Computed values

- In2PSb [I-42d]: DFT-HSE06 m_e* 0.05 m_e